Simulation summary

r2SCAN meta-GGA run on Ge6Mn6Ti (#191) finished: magnetization M = 1.00 μB/atom
GGA-PBEsol run on V3Te (Pm-3n) finished: magnetization M = 0.00 μB/atom
r2SCAN+U run on Sr2GaCrO5 (Ima2) finished: magnetization M = 0.00 μB/atom
r2SCAN+rVV10 run on ordered Ac2Te2.5Se0.5 (#11) finished: magnetization M = 0.00 μB/atom
HSE06 hybrid DFT run on I2InLi (#140) finished: magnetization M = 0.00 μB/atom
r2SCAN+rVV10 run on Cl6Fr2KY (#225) finished: magnetization M = 0.00 μB/atom
GGA-PBE run on Sr3Si2As4 (C2/c) finished: magnetization M = 0.00 μB/atom
GGA-PBE run on RhSn (#198) finished: magnetization M = 0.00 μB/atom
GGA-PBE run on Bi4La3Pd3 (#220) finished: magnetization M = 0.00 μB/atom
r2SCAN meta-GGA run on GaGd3N (#221) finished: magnetization M = 4.37 μB/atom
r2SCAN meta-GGA run on BaSrF4 (P21/m) finished: magnetization M = 0.00 μB/atom
r2SCAN+rVV10 run on LuN3W (#33) finished: magnetization M = 0.00 μB/atom